Formula, Space group, System, Theory, Remark, Result
strontiofluorite (SrF₂), -, "neutral Sr vacancy (V_Sr), 24-atom cell", LDA, -, net spin magnetic moment per cell 2 μB; maximum local spin moment 0.143 μB
ScInGaN3, P3m1, "(11-20) surface, 6.3 Å film", PET-OMat-S+D3(BJ) (machine-learned potential), -, γ_surf 2.1 J m-2
Sn3SSe5, Cm, -, r2SCAN+D3(BJ), -, average volume per atom 26 Å³ per atom
SnPtSSe₃, No. 12, -, PBE, doubtful: it includes the strain energy of another functional's geometry, heat of formation -0.4 eV atom⁻¹
SnCoO₂, No. 166, "In substituting for Sn (In_Sn), 1 in 7", PET-OMAD-S (machine-learned potential), -, substitution energy E_sub -0.2 eV
LaY, No. 187, -, SevenNet-l3i5 (machine-learned potential), -, heat of formation 0.0 eV atom⁻¹
InAlCTe, No. 160, "(11-20)-oriented surface, 5.8 Å film", HSE06@PBE, -, calculated band gap 1.0 eV
Ru₂ZnSi, No. 123, -, PBE, -, density of electronic states g(E) within roughly 0.2 eV on either side of the Fermi level 0.877 states/eV per atom; average Fermi velocity 3.913 10⁵ m/s
Li₂TaSbO₆, No. 148, "(11-20)-oriented surface, 5.2 Å film", PBE, -, γ_surf 0.9 J m-2
Hf₂ZrSe₅Te, -, ultrathin sheet, PBEsol, -, a 3.740 Å; lattice parameter b 19.47 Å; thickness between the outermost atoms 3.466 Å
ordered AlAs₀.₂₅P₀.₇₅, No. 215, -, HSE06@PBE, -, calculated largest E_g near the Fermi energy 1.980 eV; calculated highest occupied to lowest unoccupied eigenvalue gap 1.980 eV
TiPdSi2, P21/m, "(010) surface, 3.5 Å film", PBEsol, -, γ_surf 1.6 J m-2
ordered Cd₀.₈Zn₀.₂Te, No. 160, "(11-20)-oriented surface, 9.1 Å film", r2SCAN, -, mean NN distance 2.738 Å; z_max − z_min of the slab's atomic positions 7.493 Å; shortest interatomic distance d_min 2.592 Å
ordered Si₀.₅Sn₀.₅, No. 166, "(0001)-oriented surface, 6.9 Å film, hydrogen-capped", PBEsol, -, conduction band minimum below the vacuum level 3.9 eV
In6Se5S, Cm, -, MACE-MPA-0+D3(BJ) (machine-learned potential), -, G_H 14.72 GPa; Young's modulus (Voigt–Reuss–Hill average) 37.30 GPa; Poisson's ratio (Voigt–Reuss–Hill average) 0.267
NiZnGa₄, No. 12, -, PBEsol, -, density of electronic states g(E) within roughly 0.2 eV on either side of the Fermi level 0.315 states/eV per atom
Mg₂SnBr₆, No. 12, "ultrathin sheet, 2 layers", PBEsol+D3, -, calculated smallest valence-to-conduction band gap at the same k-point 2.955 eV
AgSn₂, No. 225, "Ga substituting for Sn (Ga_Sn), 1 in 16", r2SCAN+D3(BJ)+SOC, doubtful: it includes the strain energy of another functional's geometry, substitution energy E_sub 0.1 eV
ordered W₀.₅Mo₀.₅Te₂, -, "Ta substituting for Mo (Ta_Mo) in a sheet, 16.7% Ta", PBEsol, -, E_vac − E_F 4.6 eV
TiSi₄C₅, No. 160, -, PBEsol, -, calculated largest E_g near the Fermi energy 1.000 eV; calculated highest occupied to lowest unoccupied eigenvalue gap 1.000 eV
In₂NbVO₆, No. 148, -, PBEsol, -, magnetization M 0.2 μB per atom
TiNbC, No. 156, "(11-20)-oriented surface, 7.6 Å film", PBE, -, E_vac − E_F 3.3 eV
AlNbO4, Pnc2, "(010) surface, 9.2 Å film", r2SCAN, -, ionization potential 7.6 eV
cubic AlP, -, -, PBEsol, -, G_H 45.47 GPa; Young's modulus (Voigt–Reuss–Hill average) 116.1 GPa; stiffness matrix element C11 127.8 GPa; stiffness matrix element C12 66.39 GPa; stiffness matrix element C44 59.12 GPa; Poisson's ratio (Voigt–Reuss–Hill average) 0.277